DFT results

When InMo2TaTi4 [P4/mmm] (spin-restricted) is calculated with r2SCAN, the volume is 17.1 Å³ per atom. When As3Ge2Li [Cmc21] is calculated with r2SCAN+rVV10, the volume is 22.8 Å³ per atom. We ran r2SCAN on ordered PtAs1.5P0.5 [R-3] and found that its volume is 17.5 Å³ per atom. We ran r2SCAN on CuSb2Te4Tl [R3m] and found that its volume is 31.4 Å³ per atom. We ran r2SCAN on rock-salt magnesium selenide [Fm-3m] and found that its volume is 20.5 Å³ per atom. When O2Rb6Te [P-31m] is calculated with r2SCAN+rVV10, the volume is 37.6 Å³ per atom. When FInNa2O2 [P63/mmc] is calculated with r2SCAN, the volume is 12.4 Å³ per atom. When SrAs [P63/mmc] is calculated with r2SCAN, the volume is 31.0 Å³ per atom.